Simulation summary

| Crystal | Symmetry | System | Method | Mean transverse strain ε<sub>trans</sub> [%] |
|---|---|---|---|---|
| GaAl<sub>2</sub>P<sub>3</sub> | P3m1, trigonal | uniaxially strained by -1.6% along [0001] | DFT-r2SCAN | 0.323 |
| In<sub>2</sub>GaAs<sub>2</sub>Sb | P3m1, trigonal | uniaxially strained by +0.8% along [0001] | DFT-r2SCAN | -0.181 |
| AgZn<sub>2</sub>GaSe<sub>4</sub> | I-42m, tetragonal | uniaxially strained by +2.4% along [110] | DFT-HSE06 | -0.766 |
| InAl2PAs2 | P3m1 | +1% uniaxial strain along [0001] | DFT-r2SCAN | -0.208 |
| ordered AlAs<sub>0.2</sub>Sb<sub>0.8</sub> | R3m, rhombohedral | uniaxially strained by +3% along [1-100] | DFT-HSE06 | -0.697 |
| Fr<sub>2</sub>NbSeCl<sub>5</sub> | I4mm, tetragonal | uniaxially strained by -3% along [001] | DFT-r2SCAN | 1.018 |
| HgBe3S3Se | R3m | -2% uniaxial strain along [11-20] | DFT-r2SCAN | 0.467 |
| MgGa<sub>2</sub>GeN<sub>4</sub> | I-42m, tetragonal | uniaxially strained by -1.5% along [001] | DFT-HSE06 | 0.563 |
| Si<sub>5</sub>C | P-6m2, hexagonal | uniaxially strained by -1% along [1-100] | DFT-r2SCAN | 0.222 |
| ZrTiSnSe<sub>6</sub> | P3m1, trigonal | uniaxially strained by +0.5% along [0001] | HSE06+D3 | -0.015 |
| AgNi<sub>2</sub>VS<sub>4</sub> | P-42m, tetragonal | uniaxially strained by +2.4% along [110] | DFT-r2SCAN | -0.949 |
| RbPtO<sub>6</sub>Cl | P312, trigonal | uniaxially strained by +1% along [0001] | DFT-r2SCAN | -0.059 |
| InGa<sub>5</sub>As<sub>6</sub> | P31m, trigonal | uniaxially strained by +1.5% along [11-20] | DFT-HSE06 | -0.322 |
| In3GaP3Sb | R3m | +3% uniaxial strain along [1-100] | DFT-r2SCAN | -0.737 |
| BaMg<sub>3</sub>La<sub>2</sub> | P4/mmm, tetragonal | uniaxially strained by -3% along [110] | DFT-r2SCAN | 0.671 |
| Co<sub>3</sub>Si | P6<sub>3</sub>/mmc, hexagonal | uniaxially strained by +2.4% along [0001] | DFT-r2SCAN | -0.511 |
| GaSnSb | P-3m1, trigonal | uniaxially strained by +1.5% along [1-100] | DFT-r2SCAN | -0.348 |
| Hf<sub>2</sub>GeS<sub>4</sub>Se<sub>2</sub> | Cm, monoclinic | uniaxially strained by -0.5% along [010] | r2SCAN+D3(BJ) | 0.123 |
| CuNb<sub>2</sub>Sb<sub>3</sub> | P-4m2, tetragonal | uniaxially strained by -1.5% along [001] | DFT-r2SCAN | 0.436 |
| r-BN | R3m | -1.5% uniaxial strain along [11-20] | r2SCAN+rVV10 | 0.144 |
| LiBeP | P4/nmm, tetragonal | uniaxially strained by +1.5% along [001] | DFT-PBEsol | -0.185 |
| ordered Si<sub>0.5</sub>Ge<sub>0.5</sub> | P4<sub>3</sub>22, tetragonal | uniaxially strained by +1.2% along [001] | DFT-r2SCAN | -0.311 |
| cesium zirconium chloride | P-3m1, trigonal | uniaxially strained by +1% along [1-100] | DFT-HSE06 | -0.238 |
| YScIn<sub>2</sub>N<sub>4</sub> | R3m, rhombohedral | uniaxially strained by -2% along [0001] | DFT-PBEsol | 0.453 |